compound  space group  system  method  remark  result
Li2Pd13  P-1, #2  -  r2SCAN  -  highest magnetic moment on any atom 0.34 Bohr magnetons; magnetization 0.21 T; modulus of the electron spin polarization P(EF) 56 %; magnetic energy difference ΔE = E_other − EFM (lowest-energy other order) 5 meV per magnetic atom
Zn2Sn2SbP3  C2, #5  V_Zn^{×}, zinc-rich environment  r2SCAN+rVV10  -  energy of formation 2.23 eV
Ba2Si5N8  Pmn21  -  r2SCAN  -  total magnetic moment per atom 0.00 Bohr magnetons per atom
SrSi6N8  Imm2, #44  (110) slab, atoms: as cut  r2SCAN  -  semilocal ionization energy 3.35 eV; semilocal EA -0.36 eV
Tl24HgZn7Cl40  I-4m2, #119  (110) slab  r2SCAN  -  surface energy 0.15 J m⁻²
AgZn7Hf8F48  P-1, #2  -  PBE0  the magnetic order is undecided  highest magnetic moment on any atom 0.70 Bohr magnetons; magnetization 0.01 T
MgIn2SnAs4  I-42m, #121  H_i  r2SCAN  -  binding energy Eb of one inserted H atom -1.49 eV; partial atomic volume of a single added H atom 21.7 Å³
Ti3Nb2MoB4  Amm2, #38  -  r2SCAN  -  rigidity modulus 168 GPa; Young's modulus E 404 GPa